Relaxed structures from a DFT study of the etch step *Al + *OH + HCl(g) → *Al-Cl + H2O(g) (HCl turning OH into H2O; once the site has reacted with 1 HCl) on bare amorphous Al2O3

They can include metastable forms, forms that only their symmetry keeps from distorting, and reference structures, such as a clean host or a free molecule. Many lattices were held, and may come from another functional. Learned potentials proposed many of the starting structures, and made any amorphous part.

A slab (36 Al, 2 Cl, 8 H and 57 O atoms), relaxed in r2SCAN+rVV10 with the first 52 atoms held:
103
Lattice="10.3634 0 0 -0.0736 10.699 0 0 0 27.5" pbc="T T F"
H 0.559 4.656 6
H 9.607 0.713 6.199
H 5.632 10.403 6.731
O 0.467 5.129 6.829
O 9.748 10.666 6.761
H 9.216 6.821 7.071
O 5.081 10.394 7.52
H 5.85 3.325 7.611
H 1.074 0.032 7.696
O 8.667 6.339 7.703
O 9.895 2.857 7.856
O 7.309 9.059 7.923
O 7.394 1.112 8.008
O 5.21 2.731 8.013
O 2.407 3.369 8.13
Al 9.449 4.684 8.081
Al 1.776 5.05 8.104
O 2.843 6.349 8.106
Al 8.641 10.293 8.097
O 1.708 0.529 8.281
Al 1.059 2.227 8.485
Al 5.694 1.061 8.626
O 7.882 4.029 8.639
O 9.609 8.793 8.656
Al 8.473 2.212 8.85
Al 5.698 9.097 8.78
Al 8.071 7.672 8.858
O 3.776 9.044 9.201
Al 3.864 3.176 9.336
O 0.419 4.942 9.326
O 9.387 0.712 9.424
Al 3.141 7.388 9.432
O 4.031 1.361 9.509
O 6.329 7.542 9.528
Al 2.936 10.63 9.5
O 5.972 10.427 9.972
Al 6.879 4.149 10.114
O 0.801 2.328 10.245
O 5.134 4.168 10.174
Al 10.305 8.272 10.16
O 1.593 7.613 10.329
O 9.011 7.104 10.36
O 7.605 2.534 10.503
O 2.728 4.054 10.619
Al 0.226 0.58 10.739
O 4.096 6.629 10.674
Al 0.954 4.024 10.781
O 1.936 10.629 10.955
O 7.274 5.504 11.122
Al 5.875 6.843 11.183
O 9.971 9.604 11.252
Al 4.009 4.947 11.604
Al 5.914 10.105 11.666
Al 8.941 6.054 11.812
Al 8.121 1.833 11.989
O 10.148 4.644 12.022
Al 1.826 7.168 12.048
O 6.331 8.389 12.128
O 9.796 1.374 12.18
O 7.282 0.36 12.467
O 0.099 7.342 12.494
O 4.424 10.529 12.509
O 4.57 3.453 12.646
O 2.46 5.624 12.613
O 5.208 5.952 12.636
Al 2.543 10.353 12.706
O 2.545 8.508 12.915
Al 10.117 9.021 12.931
O 2.357 1.484 13.2
O 7.609 2.802 13.406
Al 0.614 1.387 13.522
O 8.515 5.88 13.578
O 0.772 10.32 13.558
Al 3.507 2.619 13.804
Al 5.922 3.217 13.767
Al 6.936 8.317 13.791
O 8.579 9.045 13.849
Al 9.917 4.711 13.93
Al 7.803 10.634 14.129
O 0.037 2.909 14.185
Al 4.881 0.041 14.279
Al 2.419 5.372 14.377
Al 5.119 6.058 14.35
O 5.025 1.79 14.465
O 6.294 9.836 14.569
Al 2.745 8.38 14.729
O 3.001 3.861 14.833
O 6.022 4.592 14.833
O 6.496 7.052 14.834
Al 8.776 2.649 14.862
O 0.759 5.624 14.852
O 3.553 6.709 14.872
O 3.418 9.964 14.857
O 8.692 0.983 15.164
Al 7.541 5.542 15.175
O 8.758 4.272 15.41
O 1.287 8.188 15.571
H 9.036 8.243 15.896
Al 0.565 6.794 16.189
O 9.18 7.345 16.233
H 8.465 7.021 16.92
Cl 7.194 5.856 17.423
Cl 1.028 5.91 18.022

A slab (36 Al, 2 Cl, 8 H and 57 O atoms), relaxed in r2SCAN+rVV10 with the first 52 atoms held:
103
Lattice="10.3634 0 0 -0.0736 10.699 0 0 0 27.5" pbc="T T F"
H 0.559 4.656 6
H 9.607 0.713 6.199
H 5.632 10.403 6.731
O 0.467 5.129 6.829
O 9.748 10.666 6.761
H 9.216 6.821 7.071
O 5.081 10.394 7.52
H 5.85 3.325 7.611
H 1.074 0.032 7.696
O 8.667 6.339 7.703
O 9.895 2.857 7.856
O 7.309 9.059 7.923
O 7.394 1.112 8.008
O 5.21 2.731 8.013
O 2.407 3.369 8.13
Al 9.449 4.684 8.081
Al 1.776 5.05 8.104
O 2.843 6.349 8.106
Al 8.641 10.293 8.097
O 1.708 0.529 8.281
Al 1.059 2.227 8.485
Al 5.694 1.061 8.626
O 7.882 4.029 8.639
O 9.609 8.793 8.656
Al 8.473 2.212 8.85
Al 5.698 9.097 8.78
Al 8.071 7.672 8.858
O 3.776 9.044 9.201
Al 3.864 3.176 9.336
O 0.419 4.942 9.326
O 9.387 0.712 9.424
Al 3.141 7.388 9.432
O 4.031 1.361 9.509
O 6.329 7.542 9.528
Al 2.936 10.63 9.5
O 5.972 10.427 9.972
Al 6.879 4.149 10.114
O 0.801 2.328 10.245
O 5.134 4.168 10.174
Al 10.305 8.272 10.16
O 1.593 7.613 10.329
O 9.011 7.104 10.36
O 7.605 2.534 10.503
O 2.728 4.054 10.619
Al 0.226 0.58 10.739
O 4.096 6.629 10.674
Al 0.954 4.024 10.781
O 1.936 10.629 10.955
O 7.274 5.504 11.122
Al 5.875 6.843 11.183
O 9.971 9.604 11.252
Al 4.009 4.947 11.604
Al 5.888 10.115 11.676
Al 8.963 6.043 11.774
Al 8.096 1.833 11.997
O 10.15 4.612 12.007
Al 1.825 7.172 12.044
O 6.288 8.394 12.142
O 9.778 1.382 12.173
O 7.247 0.373 12.482
O 0.094 7.329 12.472
O 4.398 10.545 12.536
O 2.451 5.629 12.626
O 4.581 3.476 12.681
O 5.204 5.959 12.656
Al 2.524 10.364 12.69
O 2.54 8.522 12.897
Al 10.107 9.006 12.952
O 2.345 1.509 13.204
O 7.586 2.813 13.411
Al 0.6 1.387 13.508
O 8.537 5.841 13.499
O 0.768 10.332 13.538
Al 3.501 2.638 13.818
Al 5.918 3.254 13.831
Al 6.898 8.339 13.811
O 8.535 9.053 13.789
Al 9.903 4.641 13.887
Al 7.777 10.625 14.144
O -0.006 2.877 14.204
Al 4.836 0.042 14.315
Al 2.381 5.391 14.397
Al 5.09 6.066 14.375
O 5 1.803 14.502
O 6.256 9.846 14.588
Al 2.643 8.386 14.715
O 3.014 3.894 14.849
Al 8.725 2.635 14.881
O 6.073 4.652 14.9
O 0.704 5.551 14.85
O 3.507 6.733 14.897
O 6.46 7.069 14.871
O 3.381 9.939 14.906
Al 7.665 5.666 15.049
O 8.618 0.982 15.205
O 1.063 8.154 15.335
O 8.69 4.256 15.417
Al 0.233 6.827 16.003
O 8.791 6.801 16.055
H 8.405 7.314 16.788
Cl 0.854 6.36 18.007
H 9.496 7.435 18.822
Cl 8.358 8.079 18.901

A slab (36 Al, 2 Cl, 8 H and 57 O atoms), relaxed in r2SCAN+rVV10 with the first 52 atoms held:
103
Lattice="10.3634 0 0 -0.0736 10.699 0 0 0 27.5" pbc="T T F"
H 0.559 4.656 6
H 9.607 0.713 6.199
H 5.632 10.403 6.731
O 0.467 5.129 6.829
O 9.748 10.666 6.761
H 9.216 6.821 7.071
O 5.081 10.394 7.52
H 5.85 3.325 7.611
H 1.074 0.032 7.696
O 8.667 6.339 7.703
O 9.895 2.857 7.856
O 7.309 9.059 7.923
O 7.394 1.112 8.008
O 5.21 2.731 8.013
O 2.407 3.369 8.13
Al 9.449 4.684 8.081
Al 1.776 5.05 8.104
O 2.843 6.349 8.106
Al 8.641 10.293 8.097
O 1.708 0.529 8.281
Al 1.059 2.227 8.485
Al 5.694 1.061 8.626
O 7.882 4.029 8.639
O 9.609 8.793 8.656
Al 8.473 2.212 8.85
Al 5.698 9.097 8.78
Al 8.071 7.672 8.858
O 3.776 9.044 9.201
Al 3.864 3.176 9.336
O 0.419 4.942 9.326
O 9.387 0.712 9.424
Al 3.141 7.388 9.432
O 4.031 1.361 9.509
O 6.329 7.542 9.528
Al 2.936 10.63 9.5
O 5.972 10.427 9.972
Al 6.879 4.149 10.114
O 0.801 2.328 10.245
O 5.134 4.168 10.174
Al 10.305 8.272 10.16
O 1.593 7.613 10.329
O 9.011 7.104 10.36
O 7.605 2.534 10.503
O 2.728 4.054 10.619
Al 0.226 0.58 10.739
O 4.096 6.629 10.674
Al 0.954 4.024 10.781
O 1.936 10.629 10.955
O 7.274 5.504 11.122
Al 5.875 6.843 11.183
O 9.971 9.604 11.252
Al 4.009 4.947 11.604
Al 5.887 10.119 11.673
Al 8.968 6.046 11.773
Al 8.095 1.838 12
O 10.146 4.608 12.006
Al 1.831 7.17 12.041
O 6.289 8.401 12.135
O 9.775 1.385 12.173
O 7.24 0.376 12.489
O 0.097 7.319 12.455
O 4.402 10.546 12.544
O 2.457 5.628 12.628
O 4.592 3.479 12.681
O 5.204 5.968 12.659
Al 2.525 10.373 12.675
O 2.543 8.533 12.883
Al 10.142 8.991 12.975
O 2.357 1.519 13.199
O 7.589 2.815 13.415
Al 0.609 1.401 13.498
O 8.531 5.852 13.496
O 0.783 10.351 13.525
Al 3.51 2.645 13.819
Al 5.924 3.264 13.839
Al 6.918 8.33 13.788
O 8.547 9.054 13.785
Al 9.9 4.649 13.886
Al 7.796 10.627 14.134
O 0 2.882 14.203
Al 4.838 0.043 14.318
Al 2.377 5.395 14.404
Al 5.086 6.078 14.379
O 5.007 1.804 14.505
O 6.272 9.842 14.61
Al 2.628 8.391 14.702
O 3.03 3.904 14.849
O 0.7 5.556 14.842
Al 8.733 2.638 14.884
O 6.075 4.665 14.904
O 3.499 6.746 14.895
O 6.463 7.084 14.869
O 3.408 9.917 14.935
Al 7.671 5.675 15.057
O 8.623 0.982 15.204
O 0.996 8.172 15.205
O 8.692 4.261 15.412
Al 0.243 6.848 15.998
O 8.795 6.792 16.074
H 6.511 9.31 16.539
H 8.366 7.472 16.622
Cl 7.08 9.021 17.665
Cl 1.017 6.448 17.923

A slab (36 Al, 2 Cl, 8 H and 57 O atoms), relaxed in r2SCAN+rVV10 with the first 52 atoms held:
103
Lattice="10.3634 0 0 -0.0736 10.699 0 0 0 27.5" pbc="T T F"
H 0.559 4.656 6
H 9.607 0.713 6.199
H 5.632 10.403 6.731
O 0.467 5.129 6.829
O 9.748 10.666 6.761
H 9.216 6.821 7.071
O 5.081 10.394 7.52
H 5.85 3.325 7.611
H 1.074 0.032 7.696
O 8.667 6.339 7.703
O 9.895 2.857 7.856
O 7.309 9.059 7.923
O 7.394 1.112 8.008
O 5.21 2.731 8.013
O 2.407 3.369 8.13
Al 9.449 4.684 8.081
Al 1.776 5.05 8.104
O 2.843 6.349 8.106
Al 8.641 10.293 8.097
O 1.708 0.529 8.281
Al 1.059 2.227 8.485
Al 5.694 1.061 8.626
O 7.882 4.029 8.639
O 9.609 8.793 8.656
Al 8.473 2.212 8.85
Al 5.698 9.097 8.78
Al 8.071 7.672 8.858
O 3.776 9.044 9.201
Al 3.864 3.176 9.336
O 0.419 4.942 9.326
O 9.387 0.712 9.424
Al 3.141 7.388 9.432
O 4.031 1.361 9.509
O 6.329 7.542 9.528
Al 2.936 10.63 9.5
O 5.972 10.427 9.972
Al 6.879 4.149 10.114
O 0.801 2.328 10.245
O 5.134 4.168 10.174
Al 10.305 8.272 10.16
O 1.593 7.613 10.329
O 9.011 7.104 10.36
O 7.605 2.534 10.503
O 2.728 4.054 10.619
Al 0.226 0.58 10.739
O 4.096 6.629 10.674
Al 0.954 4.024 10.781
O 1.936 10.629 10.955
O 7.274 5.504 11.122
Al 5.875 6.843 11.183
O 9.971 9.604 11.252
Al 4.009 4.947 11.604
Al 5.887 10.113 11.675
Al 8.954 6.04 11.776
Al 8.098 1.835 11.998
O 10.151 4.619 12.003
Al 1.821 7.172 12.052
O 6.29 8.394 12.144
O 9.778 1.372 12.178
O 7.241 0.379 12.481
O 0.092 7.337 12.486
O 4.396 10.535 12.537
O 2.456 5.628 12.621
O 4.576 3.473 12.68
O 5.208 5.956 12.652
Al 2.522 10.351 12.703
O 2.527 8.51 12.932
Al 10.091 9.014 12.936
O 2.342 1.492 13.214
O 7.59 2.814 13.414
Al 0.595 1.377 13.52
O 8.524 5.832 13.496
O 0.759 10.317 13.556
Al 3.498 2.629 13.817
Al 5.919 3.252 13.826
Al 6.901 8.339 13.814
O 8.533 9.063 13.784
Al 9.907 4.654 13.883
Al 7.778 10.635 14.139
O 0.002 2.884 14.195
Al 4.843 0.041 14.314
Al 2.393 5.386 14.391
Al 5.105 6.06 14.371
O 5.004 1.801 14.497
O 6.264 9.849 14.594
O 3.001 3.88 14.848
O 0.716 5.577 14.827
Al 2.67 8.375 14.755
Al 8.735 2.648 14.88
O 6.08 4.645 14.892
O 3.528 6.715 14.898
O 6.46 7.072 14.877
O 3.394 9.938 14.912
Al 7.667 5.668 15.073
O 8.639 0.988 15.193
O 8.72 4.271 15.418
O 1.165 8.133 15.521
O 8.822 6.899 15.949
Al 0.258 6.798 16.042
H 8.401 7.407 16.651
Cl 0.544 6.082 18.041
Cl 7.329 5.331 18.16
H 8.629 5.403 18.188

A slab (36 Al, 2 Cl, 6 H and 56 O atoms), relaxed in r2SCAN+rVV10 with the first 52 atoms held:
100
Lattice="10.3634 0 0 -0.0736 10.699 0 0 0 27.5" pbc="T T F"
H 0.559 4.656 6
H 9.607 0.713 6.199
H 5.632 10.403 6.731
O 0.467 5.129 6.829
O 9.748 10.666 6.761
H 9.216 6.821 7.071
O 5.081 10.394 7.52
H 5.85 3.325 7.611
H 1.074 0.032 7.696
O 8.667 6.339 7.703
O 9.895 2.857 7.856
O 7.309 9.059 7.923
O 7.394 1.112 8.008
O 5.21 2.731 8.013
O 2.407 3.369 8.13
Al 9.449 4.684 8.081
Al 1.776 5.05 8.104
O 2.843 6.349 8.106
Al 8.641 10.293 8.097
O 1.708 0.529 8.281
Al 1.059 2.227 8.485
Al 5.694 1.061 8.626
O 7.882 4.029 8.639
O 9.609 8.793 8.656
Al 8.473 2.212 8.85
Al 5.698 9.097 8.78
Al 8.071 7.672 8.858
O 3.776 9.044 9.201
Al 3.864 3.176 9.336
O 0.419 4.942 9.326
O 9.387 0.712 9.424
Al 3.141 7.388 9.432
O 4.031 1.361 9.509
O 6.329 7.542 9.528
Al 2.936 10.63 9.5
O 5.972 10.427 9.972
Al 6.879 4.149 10.114
O 0.801 2.328 10.245
O 5.134 4.168 10.174
Al 10.305 8.272 10.16
O 1.593 7.613 10.329
O 9.011 7.104 10.36
O 7.605 2.534 10.503
O 2.728 4.054 10.619
Al 0.226 0.58 10.739
O 4.096 6.629 10.674
Al 0.954 4.024 10.781
O 1.936 10.629 10.955
O 7.274 5.504 11.122
Al 5.875 6.843 11.183
O 9.971 9.604 11.252
Al 4.009 4.947 11.604
Al 5.89 10.112 11.674
Al 8.962 6.05 11.78
Al 8.099 1.829 11.994
O 10.149 4.626 12.012
Al 1.826 7.171 12.046
O 6.284 8.391 12.142
O 9.78 1.38 12.176
O 7.25 0.369 12.481
O 0.095 7.329 12.474
O 4.402 10.545 12.529
O 2.454 5.626 12.623
O 5.209 5.941 12.645
O 4.573 3.459 12.664
Al 2.524 10.362 12.699
O 2.537 8.518 12.905
Al 10.106 9.005 12.945
O 2.333 1.501 13.21
O 7.586 2.815 13.406
Al 0.588 1.382 13.525
O 8.539 5.868 13.522
O 0.762 10.324 13.545
Al 3.496 2.627 13.81
Al 5.909 3.231 13.809
Al 6.9 8.332 13.81
O 8.537 9.038 13.781
Al 9.919 4.676 13.9
Al 7.794 10.614 14.137
O 0.007 2.903 14.194
Al 4.852 0.04 14.304
Al 2.393 5.386 14.394
Al 5.077 6.051 14.359
O 5.002 1.797 14.493
O 6.27 9.842 14.589
Al 2.673 8.39 14.723
O 3.03 3.892 14.838
O 6.457 7.042 14.84
Al 8.74 2.645 14.861
O 6.047 4.623 14.885
O 0.722 5.583 14.851
O 3.519 6.731 14.88
O 3.392 9.951 14.889
Al 7.605 5.606 15.021
O 8.679 0.981 15.155
O 8.69 4.264 15.414
O 1.137 8.169 15.43
Al 0.496 6.781 16.165
Cl 8.695 6.971 16.64
Cl 1.48 6.039 17.874
